| Crystal | Space group | System | Method | Remark | Result | lab value |
|---|---|---|---|---|---|---|
| rubidium bismuth arsenide Rb₆BiAs | P4/mmm | - | r²SCAN+D4+SOC | - | calculated lowest direct band-gap energy E_dir 0.194 eV | - |
| GeTe | F-43m | - | PET-OMAD-S (machine-learned potential) | - | energy difference ΔE with respect to the R3m phase 344.0 meV/atom | - |
| Eu-Zn-In compound Eu₆ZnIn | P-6m2 | - | DFT-r2SCAN | doubtful | DOS within ~0.2 eV of EF 1.072 states/eV per atom; DOS spin polarization near EF 19.67 % | - |
| Cu-Sn compound CuSn₄ | Ccce | (010) in-plane biaxial strain of +3% | PET-MAD-S 1.6 (machine-learned potential) | - | volume 24.6 Å^3/atom | - |
| Na4HgSb2 | R-3m | - | WC | - | elastic-constant Debye temperature TD 156.7 K | - |
| titanium bromide TiBr₂ | - | sheet, uniaxial strain of +2.4% parallel to the shortest primitive vector | DFT-r2SCAN | - | strain energy 3.812 meV/atom; uniaxial membrane stress (negative in compression) 1.508 N/m | - |
| tungsten niobium silicide W₂NbSi₆ | C2/m | - | DFT-PBE | - | density ρ 8.283 g/cm³; mean nearest-neighbor separation 2.641 angstrom; lattice constant a 8.610 angstrom; unit-cell parameter b 3.241 angstrom; lattice constant c 9.757 angstrom; lattice angle β of the conventional cell 112.1 ° | - |
| ordered AlP₀.₆As₀.₄ | I-4m2 | lattice fixed to that of Ga₅P₃As₂ | DFT-PBE | - | mean nearest-neighbor separation 2.413 angstrom; average distance from the Al site to its 4 nearest neighbors 2.425 angstrom | - |
| silver gold carbide AgAu₃C₈ | Amm2 | lattice fixed to that of AgAu₃O₈ | rev-vdW-DF2 | - | mean nearest-neighbor separation 1.708 angstrom; mean first-shell distance ⟨R⟩ for the C site 1.762 angstrom | - |
| ordered MoS₁.₅Se₀.₅ | Pmn2₁ | (010) in-plane biaxial strain of -3% | PBE+D3(BJ) | - | d_max from Mo to its first coordination shell 2.508 angstrom; (010) out-of-plane strain 1.127 % | - |
| willemite-II Si₃N₄ | I-43d | (111) in-plane biaxial strain of +2.4% | GFN1-xTB (tight binding) | - | conduction-band effective mass 0.81 m0 | Si3N4 (amorphous): electron mass = 0.5 m_e (film, approximate value) |
| CSi2 | P3m1 | - | DFT-r2SCAN | - | volume 12.8 Å^3/atom | - |